r²SCAN+U predicts that Rb2CeMnO4 (P2/m) has an enthalpy of formation of -2.42 eV atom⁻¹. r2SCAN meta-GGA gives the (001) orthorhombic BiPtPd2 surface (Pmma, no. 51) an E_surf of 0.93 J/m2. When InAs (F-43m) is measured, the formation enthalpy is -58.6 kJ/mol (298 K). HSE06+D3 gives zinc blende indium arsenide (F-43m, no. 216) an enthalpy of formation of -0.29 eV atom⁻¹. r²SCAN+rVV10 gives hexagonal In3Hg (P6_3/mmc, no. 194) an enthalpy of formation of 0.02 eV atom⁻¹. r2SCAN meta-GGA predicts that the (11-21) hexagonal SnRhEr surface (P-62m, no. 189) has an E_surf of 1.23 J/m2. r²SCAN+rVV10 gives monoclinic CrIn15Se16S8 (Cm, no. 8) an enthalpy of formation of -0.60 eV atom⁻¹. a learned potential, on slabs that it relaxed and DFT didn't predicts that β-magnesium molybdate (C2/m, no. 12) has an average surface energy of the equilibrium crystal shape from slabs relaxed with a machine-learned potential rather than DFT of 0.44 J/m2, a fractional contribution of the dominant facet family to the Wulff surface area, using MLFF-relaxed rather than DFT-relaxed slabs of 70 %, an equilibrium morphology flatness from MLFF-optimised slabs without DFT re-optimisation of 1.02, an elongation of the Wulff polyhedron based on surface slabs relaxed by a machine-learned force field instead of DFT of 1.55 and a Wulff shape sphericity (MLIP-relaxed slabs, no DFT relaxation) of 0.802. r²SCAN+rVV10 predicts that orthorhombic Sc2Te (Pnma, no. 62) has an elongation of the equilibrium crystal shape of 1.02, a flatness of the crystal's equilibrium form of 1.17, a percentage area of the main crystallographic form in the equilibrium habit of 17 %, a weighted surface energy of the Wulff shape of 1.16 J/m2, a formation energy of a 5 nm nanoparticle of -0.737 eV atom⁻¹ and a Wulff shape sphericity Ψ of 0.96. r2SCAN meta-GGA gives the (010) surface of Sr5Rh14B10 (Fmmm) a WF of 2.96 eV. r2SCAN meta-GGA gives a neutral Cu vacancy in Sc4CuS2 (P63/mmc) a vacancy-induced Δμ_tot of 0.00 μB. DFT (PBEsol) gives orthorhombic Nb2TaB4 (Immm, no. 71) a magnetic moment per atom of 0.00 μB per atom. As measured, MnO (Fm-3m) has a density of 5.365 g/cm³ (manganosite, periclase group). r²SCAN+U predicts that rock-salt MnO (Fm-3m) has a crystal density of 5.38 g/cc and a ΔE vs. competing phases of -60 meV/atom.